DFT results

[PBEsol] GeIn2Te4, sheet: average nearest-neighbour interatomic distance = 2.878 Å, geometric thickness (center to center of the outermost atoms) = 10.26 Å, cell parameter a = 4.193 Å, ⟨d⟩ from the In site to its 6 NNs = 2.992 Å
[PBEsol] YLuZr2O7 in Imma, on the lattice of LaLuZr2O7: average nearest-neighbour interatomic distance = 2.144 Å, ⟨d⟩ from the Y site to its 8 NNs = 2.464 Å
[PBEsol] monoclinic Zr5CN4 in C2/m, under biaxial strain of +3% in the (001) plane, other dimensions fixed: average nearest-neighbour interatomic distance = 2.294 Å, minimum first-shell distance around Zr = 2.280 Å, longest Zr bond length in the first coordination shell = 2.388 Å
[rev-vdW-DF2] Ge4SSe2Te in Pm, +1.12% shear strain between [100] and [010]: average nearest-neighbour interatomic distance = 2.557 Å, minimum first-shell distance around Se = 2.579 Å, longest Se bond length in the first coordination shell = 2.620 Å
[PBEsol] rhombohedral Co8NbTi3 in R3m, under biaxial strain of +3% in the (11-20) plane, other dimensions fixed: average nearest-neighbour interatomic distance = 2.475 Å, minimum first-shell distance around Nb = 2.730 Å, longest Nb bond length in the first coordination shell = 2.968 Å
[PBE] Mo3Se5S, 2D slab, ε_biax = +0.75% in plane: average nearest-neighbour interatomic distance = 2.489 Å, geometric thickness (center to center of the outermost atoms) = 3.374 Å, minimum first-shell distance around Mo = 2.416 Å, longest Mo bond length in the first coordination shell = 2.551 Å
[PBEsol] corundum-type In2O3 in R-3c, +2% biaxial strain in the (11-20) plane, other dimensions held: average nearest-neighbour interatomic distance = 2.156 Å, minimum first-shell distance around In = 2.153 Å, longest In bond length in the first coordination shell = 2.298 Å
[PBE] C11b Pd2Hf, under biaxial strain of +2.4% in the (001) plane, other dimensions fixed: average nearest-neighbour interatomic distance = 2.830 Å, minimum first-shell distance around Pd = 2.818 Å, longest Pd bond length in the first coordination shell = 2.976 Å
[PBE] tetragonal GaInCu2Se4 in I-4, under biaxial strain of +1.5% in the (110) plane, other dimensions fixed: average nearest-neighbour interatomic distance = 2.495 Å, minimum first-shell distance around Se = 2.463 Å, longest Se bond length in the first coordination shell = 2.668 Å
[r2SCAN] orthorhombic NbTaCs2O6 in Pmm2, under biaxial strain of -3.6% in the (001) plane, other dimensions fixed: average nearest-neighbour interatomic distance = 2.083 Å, minimum first-shell distance around Nb = 1.785 Å, longest Nb bond length in the first coordination shell = 1.940 Å
[PBEsol] monoclinic In2GeSiO7 in Cm, -3% [100] uniaxial strain, lateral dimensions fixed: average nearest-neighbour interatomic distance = 1.757 Å, minimum first-shell distance around In = 2.069 Å, longest In bond length in the first coordination shell = 2.260 Å
[rev-vdW-DF2] Mo3S4Se2 in P3m1, on the lattice of Hf3S4Se2: average nearest-neighbour interatomic distance = 2.526 Å, ⟨d⟩ from the Mo site to its 6 NNs = 2.543 Å
[PBE] NaYBiI in P4/mmm, on the lattice of NaLaBiI: average nearest-neighbour interatomic distance = 3.291 Å, ⟨d⟩ from the Y site to its 6 NNs = 3.309 Å
[r2SCAN] tetragonal Cr2MgO4 in I41/amd, under biaxial strain of +3% in the (001) plane, other dimensions fixed: average nearest-neighbour interatomic distance = 2.019 Å, minimum first-shell distance around Mg = 2.018 Å, longest Mg bond length in the first coordination shell = 2.018 Å
[LDA] rhombohedral NiRuTa2Si2 in R-3m, in the unit cell of Hf2RuNiSi2: average nearest-neighbour interatomic distance = 2.485 Å, ⟨d⟩ from the Ta site to its 7 NNs = 2.671 Å
[PBEsol] MgCdH3F in Amm2, on the lattice of MgHgH3F: average nearest-neighbour interatomic distance = 1.935 Å, avg. 1NN shell distance (Cd site) = 1.887 Å
[PBE] Sn4Se3STe4, 2D slab, ε_biax = +1% in plane: average nearest-neighbour interatomic distance = 2.801 Å, geometric thickness (center to center of the outermost atoms) = 3.394 Å, minimum first-shell distance around Sn = 2.676 Å, longest Sn bond length in the first coordination shell = 2.959 Å
[LDA] cubic IrMo2 in Fm-3m, in the unit cell of Mo2Co: average nearest-neighbour interatomic distance = 2.439 Å, ⟨d⟩ from the Ir site to its 8 NNs = 2.439 Å
[r2SCAN] Ti2GeSi3 in C222, +1.8% shear strain between [010] and [001]: average nearest-neighbour interatomic distance = 2.547 Å, minimum first-shell distance around Ti = 2.558 Å, longest Ti bond length in the first coordination shell = 2.853 Å
[LDA] tetragonal MnTiSr2O6 in P4/mmm, in the unit cell of Ca2TiMnO6: average nearest-neighbour interatomic distance = 2.007 Å, ⟨d⟩ from the Sr site to its 12 NNs = 2.649 Å
[PBEsol] β-Li3Sb, in the unit cell of Li3Bi: average nearest-neighbour interatomic distance = 2.877 Å, ⟨d⟩ from the Sb site to its 8 NNs = 2.877 Å
[PBE] Bi3SbS6, sheet: average nearest-neighbour interatomic distance = 2.722 Å, geometric thickness (center to center of the outermost atoms) = 6.617 Å, cell parameter a = 4.016 Å, b = 7.005 Å, avg. 1NN shell distance (S site) = 2.859 Å
[r2SCAN] hexagonal SnPt2Li in P63/mmc, under biaxial strain of +1.5% in the (0001) plane, other dimensions fixed: average nearest-neighbour interatomic distance = 2.702 Å, minimum first-shell distance around Li = 2.707 Å, longest Li bond length in the first coordination shell = 3.320 Å
[rev-vdW-DF2] tetragonal ZrPbO3 in P4mm, in the unit cell of PbVO3: average nearest-neighbour interatomic distance = 2.077 Å, avg. 1NN shell distance (Zr site) = 1.950 Å
[PBE] tetragonal Au3Ni5 in I4/mmm, under biaxial strain of -3% in the (110) plane, other dimensions fixed: average nearest-neighbour interatomic distance = 2.575 Å, minimum first-shell distance around Ni = 2.575 Å, longest Ni bond length in the first coordination shell = 2.694 Å
[PBE] orthorhombic Cu3Ni in Pmmm, in the unit cell of PtCu3: average nearest-neighbour interatomic distance = 2.601 Å, ⟨d⟩ from the Ni site to its 12 NNs = 2.626 Å
[PBE] rhombohedral ordered Sn0.1Si0.4Ge0.5 in R3m, under biaxial strain of -3% in the (0001) plane, other dimensions fixed: average nearest-neighbour interatomic distance = 2.407 Å, minimum first-shell distance around Sn = 2.535 Å, longest Sn bond length in the first coordination shell = 2.636 Å
[PBE] Al3SbAs2 in P3m1, +6.75% shear strain between [11-20] and [1-100]: average nearest-neighbour interatomic distance = 2.507 Å, minimum first-shell distance around Al = 2.483 Å, longest Al bond length in the first coordination shell = 2.684 Å
[rev-vdW-DF2] NiSBr in Pmmn, on the lattice of CrSBr: average nearest-neighbour interatomic distance = 2.332 Å, ⟨d⟩ from the Ni site to its 6 NNs = 2.369 Å
[PBE] tetragonal Al2CaSrO6 in P4/mmm, +1.5% [001] uniaxial strain, lateral dimensions fixed: average nearest-neighbour interatomic distance = 2.061 Å, minimum first-shell distance around O = 1.899 Å, longest O bond length in the first coordination shell = 1.923 Å
[PBE+D3(BJ)] trigonal ReVS3Se in P3m1, in the unit cell of WReS3Se: average nearest-neighbour interatomic distance = 2.390 Å, ⟨d⟩ from the V site to its 6 NNs = 2.413 Å
[PBEsol] CdBr2, 2D slab, in the unit cell of CdCl2: average nearest-neighbour interatomic distance = 2.740 Å, geometric thickness (center to center of the outermost atoms) = 3.270 Å, ⟨d⟩ from the Br site to its 3 NNs = 2.740 Å